With r2SCAN+U, we obtain for tetragonal Ba₅Y₈Ni₄O₂₁ in I4/m a bulk modulus K of 133 GPa.
With r2SCAN, we obtain for LaYCo2Si2 in P4mm a bulk modulus K of 70 GPa.
Calculations on hexagonal MgRh₆SiP₃ in P6̄m2 with r2SCAN yield a bulk modulus K of 222 GPa.
With r2SCAN, we obtain for orthorhombic Ca₂LaCu₂Zn₂Si₄ in Immm a bulk modulus K of 80 GPa.